Calculated properties

Task: estimate the r²SCAN result for CuZrY in Cmcm, no. 63.
Answer: incompressibility 79 GPa